- CaYRh$_2$ [Fm$\bar{3}$m]: r²SCAN CIE 1976 lightness 76, CIE 1976 a* coordinate -1, b* 16, CIELAB chroma C* 16
- CaIn$_5$ [Immm]: r²SCAN CIE 1976 lightness 93, CIE 1976 a* coordinate 0.00, b* 0.00, CIELAB chroma C* 0.00
- MgZrRuIr [F-43m]: r²SCAN CIE 1976 lightness 71, CIE 1976 a* coordinate 17, b* -2, CIELAB chroma C* 17
- Mn3Ir [P63/mmc]: r²SCAN CIE 1976 lightness 79, CIE 1976 a* coordinate 0.00, b* 0.00, CIELAB chroma C* 0.00
- Mg$_2$ScNb$_3$N$_6$ [C2/m]: r²SCAN CIE 1976 lightness 62, CIE 1976 a* coordinate 16, b* 7, CIELAB chroma C* 17
- LaAl$_3$Si$_2$ [P6/mmm]: r²SCAN CIE 1976 lightness 84, CIE 1976 a* coordinate 3, b* -2, CIELAB chroma C* 3
- SrYPdSe$_3$ [Cmcm]: r²SCAN CIE 1976 lightness 55, CIE 1976 a* coordinate 0.00, b* -6, CIELAB chroma C* 6
- Y$_2$ScZnN [P4/mmm]: r²SCAN CIE 1976 lightness 74, CIE 1976 a* coordinate -3, b* 0.00, CIELAB chroma C* 3
- Rh2ZnSn [Fm-3m]: r²SCAN CIE 1976 lightness 75, CIE 1976 a* coordinate -3, b* 6, CIELAB chroma C* 6
- ordered Zr$_{0.25}$Ti$_{0.75}$Sb$_{0.5}$As$_{0.5}$ [P3m1]: r²SCAN CIE 1976 lightness 75, CIE 1976 a* coordinate 2, b* 0.00, CIELAB chroma C* 2
- Sr2Sn2Bi [P4/mbm]: r²SCAN+rVV10 CIE 1976 lightness 80, CIE 1976 a* coordinate -1, b* 7, CIELAB chroma C* 7
- ScZrSnC [P6$_3$mc]: r²SCAN CIE 1976 lightness 77, CIE 1976 a* coordinate 0.00, b* 4, CIELAB chroma C* 4